Simulation summary

According to r²SCAN, an In atom (with a share of the trapped electrons; neighbours O at 2.13, 2.20, 2.29 and 2.32 Å; nearest metal Ga at 2.86 Å; 1.69 Å from the defect) at an O vacancy (charge 0; the missing O was bonded to 1 In and 2 Ga; nearest metals Ga at 1.4 Å, In at 1.7 Å, Ga at 2.6 Å, Ga at 3.5 Å and Ga at 3.5 Å) in amorphous oxide of In and Ga in the atomic ratio 1:5 (remark: such values missed their lab check, which had only other elements; a learned potential made the glass; includes a lasting rearrangement of the glass) has a C_Q(¹¹⁵In) of 376 MHz and a η (EFG) of 0.17. According to r²SCAN, an As vacancy with added NH near the interface of Al2O3 on cation-terminated In0.5Ga0.5As(001) (distance into In0.5Ga0.5As from interface 1: 2.0 Å (upper cation-terminated (001) face of In0.5Ga0.5As, Al2O3 overlayer)) (remark: one site in one model; includes a wider rearrangement of the stack; not checked against measurements) has a BE relative to a free NH radical (positive = bound), charge state +1 initial and final of 4.91 eV, a BE relative to a free NH radical (positive = bound), charge state 0 initial and final of 4.31 eV, a BE relative to a free NH radical (positive = bound), charge state -1 initial and final of 4.16 eV, an E_b (positive = bound) vs. free NH radical, E_F = E_VBM of In0.5Ga0.5As of 4.91 eV, a binding energy of NH relative to the free radical (positive = bound), Fermi energy at the In0.5Ga0.5As gap centre of 4.91 eV and a NH dissociation energy to the free NH radical, Fermi level at the conduction-band edge of In0.5Ga0.5As of 4.91 eV. At the r2SCAN+rVV10 level, antipolar Pbca-ZrO2 with 12.5% of the host cations replaced by yttrium and 3.12% of the oxygen sites left vacant to compensate (in-plane lattice fixed to the polar phase's (111) plane at 0% biaxial strain, most stable orientation of this phase, one Zr28Y4O62 special quasirandom structure) shows an average effective coordination number of Y of 6.8, a mean interatomic distance from Y to its bonded neighbors of 2.287 Å, an average effective coordination number of Zr of 6.6, a mean interatomic distance from Zr to its bonded neighbors of 2.141 Å, an average effective coordination number of O of 3.4 and a mean interatomic distance from O to its bonded neighbors of 2.152 Å. According to r2SCAN+rVV10 with PBEsol's Born charges and ε∞, a Ruddlesden-Popper Sr5Ti4O13 supercell (2 f.u.) containing 1 La on the Sr sublattice and 1 Al on the Ti sublattice (lowest-energy arrangement found, stress-free, space group C2, axes of the ideal Ruddlesden-Popper cell with a ≤ b, single domain at 0 K, clamped strain) (remark: this method missed its lab check; functionals disagree on whether it's polar; the cell is polar, so this may be a frozen ferroelectric's response) has a large-signal permittivity along a over ±1 MV/cm of 114, a polarization change ΔP along a under an applied field of 1 MV/cm of 9.98 μC cm⁻² and a capacitive energy density at an a-axis electric field of 1 MV/cm of 4.06 J/cm³. According to r2SCAN+rVV10, an N atom (in C2H6N; bonded to 2 C, and to 2 Cu of the surface; one of 2 alike) of the adsorbed product of the step Ti(NMe2)3* → Ti(NMe2)2* + NMe2* (earlier: Ti(NMe2)4 dissociates at its bond to NMe2) on adsorbate-free Cu(111) (coverage = 1.14/nm2) (remark: the product may have lower forms) has a N–C bond length of 1.45 Å, a shortest N–Cu bond length to the surface of 2.02 Å, a max. N-Cu bond length (adsorbate-substrate) of 2.04 Å and a height above the topmost non-hydrogen atom of the adsorbate-free surface of 1.8 Å. At the r²SCAN level, an O atom (bonded to 1 Ga and 3 Zn at 1.85 to 2.08 Å) in amorphous oxide of Ga and Zn in the atomic ratio 1:2 (no defects, quench #6) (remark: such values missed their lab check; a learned potential made the glass) shows a ¹⁷O quadrupole coupling C_Q (eQV_zz/h) of -2.16 MHz and a η (EFG) of 0.78. At the PBEsol + Kubo-Greenwood level, randomly placed I atoms on Rh sites in Rh (Fm-3m) (5.8 per 100 lattice sites, atoms at rest, averaged over directions) shows a ρ_res of 24.8 μΩ-cm and a residual resistivity per unit defect concentration of 4.3 μΩ cm per % of sites. According to LAK on r2SCAN geometries, an O atom (bonded to 3 In and 1 Zn; 3.84 Å from the defect) at interstitial H (charge +1; as a hydroxyl; nearest metals Ga at 2.4 Å, In at 2.6 Å, Zn at 2.9 Å, In at 3.1 Å and In at 3.2 Å) in amorphous In-Ga-Zn oxide (In:Ga:Zn = 5:1:6) (remark: such values missed their lab check; a learned potential made the glass) has a ¹⁷O quadrupole coupling C_Q (eQV_zz/h) of -2.92 MHz. At the r2SCAN on r2SCAN+rVV10 geometries level, a Ga atom (in C4H10GaO; bonded to O and C, and to 2 O of the surface) of the adsorbed product of the step O-GaEt2* + N2O → O-GaEt(OEt)* + N2 (earlier: GaEt3 binds at O-H and loses Et as C2H6) on (010)-oriented β-Ga2O3 with a hydroxylated surface (terminal OH: 5.8 × 10¹⁴ cm⁻², bridging OH: 5.8 × 10¹⁴ cm⁻²) (coverage = 0.73/nm2) (remark: the product may have lower forms) shows a ground-state partial charge on Ga from Bader analysis of 1.67 e, a Q_Bader of Ga (final state, incl. core-hole charge) of 2.01 e and a Bader electrons gained by the adsorbate upon core-hole creation (overestimates the charge transfer) of 0.31. At the PBEsol level, the point defect Fe_i in corundum (Al2O3) (q = +3, 1 unpaired spin) shows a Fe–O interatomic distance (4 closest O neighbours) of 1.89 Å, an iron–oxygen separation for the 5th to 6th closest neighbouring oxygen atoms of 1.91 Å and a Fe–Al interatomic distance (2 closest Al neighbours) of 2.26 Å. At the ωB97M-V//r2SCAN+rVV10 level, the ligand transfer F* + BCl3 → Cl* + BFCl2, which hands Cl to a top La atom (originally bonded to 9 F; already with 1 Cl in place of as many F) on (0001)-oriented LaF3 surface (lateral cell area of 1.33 nm²) (remark: not checked against measurements; other bonds change too) shows an E_rxn, isolated reactants to isolated products of -0.78 eV, a reaction energy to the adsorbed products, referenced to the separated reactants, excluding desorption of -1.20 eV and an energy of the desorbed gaseous product relative to its adsorbed state of 0.42 eV. At the DD-PBE0 on HSE06 geometries level, a N_O-N_O pair in sinoite (Si2N2O) (charge -1, spin 1/2, about Cs symmetry, nucleus: Si with 1 O at 1.62 Å and 3 N at 1.72 to 1.73 Å, 3.14 Å from the atom with the most spin, mean of 2 alike) (remark: this charge is never the stable one; the isotropic part lacks core polarization) shows an isotropic HFCC of ²⁹Si of 0.98 MHz and a ²⁹Si dipolar hyperfine coupling T (A∥ = a_iso + 2T) of -0.43 MHz. According to HSE06 (partly with r2SCAN force constants) + T-matrix, the point defect Mg_i in diamond (C) (charge state +2) (remark: not checked against measurements; from a small supercell, whose images affect the defect strongly) has a lowest phonon scattering resonance frequency (sharp or broad) from phase-shift analysis of 12 THz. According to r²SCAN, the point defect Ge_Si in Ni3Si (Pm-3m, cubic) has a q_Bader(Ge) of 0.25 e, a local magnetic moment on Ge of 0.01 Bohr magnetons, a relaxation volume of 2.5 Å3 and a shortest Ge-Ni interatomic distance of 2.48 Å. At the r²SCAN level, an added rhodium atom in amorphous SiO2 with OH/Si = 1/6 (total charge +1, sample mean over the set of cells) (remark: not checked against measurements; the glass is a bond-switching model) shows an E_m for migration 10 Å away from the lowest-energy site of 0.88 eV. At the r²SCAN level, an O atom (bonded to 2 Ga and 1 Zn at 1.81 to 1.97 Å) in amorphous oxide of Ga and Zn in the atomic ratio 1:1 (no defects, quench #3) (remark: such values missed their lab check; a learned potential made the glass) shows a ¹⁷O quadrupole coupling C_Q (eQV_zz/h) of 5.43 MHz and a η (EFG) of 0.77. According to HSE06-D3(BJ)//r2SCAN+rVV10, the ligand transfer F* + SiCl3(CH3) → Cl* + SiFCl2(CH3), which hands Cl to a top Zn atom (originally bonded to 4 F and 1 O) on fluorinated wurtzite ZnO(10-10) with 11.9 F/nm² (lateral cell area of 1.34 nm²) (remark: not checked against measurements; the surface is metastable, as it has a lower form) has a lowest bound-state energy found, referenced to the separated reactants of -1.70 eV and a reaction energy from the most stable bound state found to the separated products of 0.64 eV. According to HSE06, interstitial hydrogen in amorphous indium zinc oxide (In:Zn = 2:1) (sample-averaged, E_F = CBM, ½H2 reference) (remark: a learned potential made the glass; the activation energy is too high, to judge by measurements) has a combined formation (lowest) and long-range migration energy, E_f + E_b, in the +1 charge state of -0.26 eV. At the HSE06 (partly with r2SCAN force constants) + T-matrix and Boltzmann transport level, the point defect N_O in baddeleyite (ZrO2) (three-coordinate oxygen site, charge state -1, defect density 1 × 10^20 cm^-3, without electron-phonon scattering) (remark: the same calculation in r2SCAN missed its lab check on dopants that give free carriers; the defect's scattering is probably a little low; the host's anharmonic force constants fit less well than usual) shows an avg. phonon-defect relaxation rate 1/τ_def (f = 1.5 THz) of 0.13 ns⁻¹, an avg. phonon-defect relaxation rate 1/τ_def (f = 2 THz) of 0.40 ns⁻¹ and an avg. phonon-defect relaxation rate 1/τ_def (f = 8 THz) of 22 ns⁻¹. At the DD-r2SCAN level, a Ga_i-P_N pair in hexagonal GaN (lowest-energy configuration for each charge state) (remark: not checked against measurements) shows an algebraically smallest eigenvalue of P_ij, the elastic dipole tensor, in the +1 charge state with E_F at the valence-band edge (positive if the crystal expands) of 29.4 eV, an intermediate principal component of the defect elastic dipole in charge state +1, Fermi energy at the valence-band maximum, positive for a defect that expands the host of 40.0 eV and a highest principal component of the elastic dipole tensor, P_max (charge state +1, Fermi level at the valence band maximum, positive for expansion of the host) of 56.2 eV. According to HSE06 + transition-state theory with a kT/h prefactor, a regular Al-O bond near the interface of Al2O3 on As-terminated GaAs(001) (2.7 Å into the amorphous Al2O3 from interface 1, the upper As-terminated (001) face of GaAs against Al2O3, total charge 0, reaction: Al-O + H2 → Al-H + H-O) (remark: one path at one site in one model; the bonds that change differ from those named; not checked against measurements) has an order of magnitude, log10(k/s⁻¹), of the forward rate with zero-point vibrational energy correction at 125 °C of 1.2, an order of magnitude, log10(k/s⁻¹), of the forward rate with zero-point vibrational energy correction at 400 °C of 6.2, a base-10 logarithm of the reverse rate constant (s⁻¹) including zero-point energy at 125 °C of 5.2 and a base-10 logarithm of the reverse rate constant (s⁻¹) including zero-point energy at 400 °C of 8.6. At the HISS level, C_O with added H near the a-HfO2/a-InGa3Zn2O8 interface (in the amorphous InGa3Zn2O8, 1.9 Å away from interface 1) (remark: one site in one model; includes a wider rearrangement of the stack; an unsure charge correction; the passivant doesn't stay bonded at the defect; not checked against measurements) shows a reaction energy for defect passivation using H2 molecules as source or sink of atoms, Fermi level at the middle of the amorphous InGa3Zn2O8 band gap (exothermic negative) of -1.84 eV. At the HSE06 on r2SCAN geometries level, P-4m2 InAlP2 doped with 1.4×10²¹ cm⁻³ Ge (12.5% of the In sites) (chemically ordered alloy, periodic neutral impurities, r2SCAN lattice of the undoped host, spin-orbit coupling neglected) (remark: not checked against measurements) shows a fraction of the conduction band edge state on germanium of 8.5 % and a conduction band edge spin splitting (minority minus majority) of 0.057 eV. According to transition-state theory on RPBE with PBEsol's prefactor, Ag/W(211) (single adatom) (remark: the same calculation in r2SCAN+rVV10 missed its lab check on barriers) has a surface-diffusion hop rate per path, second-lowest-barrier direction, 25 °C of 27000 s⁻¹, a surface-diffusion hop rate per path, second-lowest-barrier direction, 100 °C of 930000 s⁻¹, a surface-diffusion hop rate per path, second-lowest-barrier direction, 250 °C of 5.4e+07 s⁻¹ and a surface-diffusion hop rate per path, second-lowest-barrier direction, 400 °C of 5.1e+08 s⁻¹. According to PBEsol, Ga-Y codoped zincblende AlN with 16.7% and 16.7% of the cations replaced, respectively (σ = 0, single SQS configuration, Al32Ga8Y8N48) (remark: not checked against measurements) has an energy above the wurtzite phase of 49.5 meV per formula unit. At the RPBE//rev-vdW-DF2 level, CF3C(O)CHC(CF)O(ads) → CF2C(O)CHC(CF)O(ads) + F(ads) on Al/Cu-terminated θ-CuAl2(101) (remark: not checked against measurements) shows a reaction energy at infinite separation of the adsorbed species of -0.32 eV. At the collision-limit rate theory on ωB97M-V//ωB97X-D3(BJ) level, the bimolecular gas-phase exchange HfHF3 + AlH3 → HfH2F2 + AlH2F (remark: not checked against measurements; no saddle was found, and the real rate may be far lower; the pair may be trapped as a complex) shows a log10 of an upper limit on the reaction probability per collision at 100 °C in the high-pressure limit of -5.1, a log10 of an upper limit on the reaction probability per collision at 200 °C in the high-pressure limit of -3.8, a log10 of an upper limit on the reaction probability per collision at 300 °C in the high-pressure limit of -3.1 and a log10 of an upper limit on the reaction probability per collision at 400 °C in the high-pressure limit of -2.5. According to r²SCAN, an O atom (bonded to 2 Ga at 1.79 to 1.82 Å) in amorphous oxide of Ga and Zn in the atomic ratio 2:1 (no defects, quench #4) (remark: such values missed their lab check; a learned potential made the glass) has a ¹⁷O quadrupole coupling C_Q (eQV_zz/h) of 5.35 MHz and a η (EFG) of 0.71. At the RPBE on PBEsol geometries level, Mo on Ta's site at the 1/2⟨111⟩ edge dislocation in Ta (Im-3m, cubic) (1/2⟨111⟩(110) slip system, dislocation line along ⟨112⟩, one defect every 8.0 Å along the dislocation) (remark: the same calculation in r2SCAN missed its lab check) shows a segregation energy to the dislocation, sign chosen so that positive means attraction of 0.12 eV. According to r²SCAN, interphase-boundary diffusion of C along the coincidence-matched Cu(111)/Ti(0001) interface (heterointerface cell of 4:3 surface cells at 30°, Ti lattice strained to fit by -0.6% and -0.6%) (remark: this method missed its lab check; an idealized interface; the defect probably lies lower away from the interface) has a Q = E_f + E_m along [-101] (E_f = 0 if no defect must form) of 0.32 eV, a Q = E_f + E_m along [1-21] (E_f = 0 if no defect must form) of 0.32 eV, a minimum activation energy over directions, referenced to bulk diffusion of -0.84 eV and an activation energy in the easiest direction minus the bulk value, plus the segregation energy of -3.11 eV. According to r2SCAN+rVV10 with HSE06 band edges, the point defect Mo_i in antimonselite (Sb2Se3) (remark: a lower state may be missing; a charge may not be stable) has a most positive stable charge state of 6 e and a lowest stable net charge of -4 e. According to rev-vdW-DF2 with HSE06 band edges, the point defect La_Zr in zircon-type ZrSiO4 (μ_i = μ_i(pure element) for every species) (remark: not checked against measurements) has a defect formation energy at mid-gap of 1.85 eV and a most stable charge state with the Fermi level at midgap of -1 e.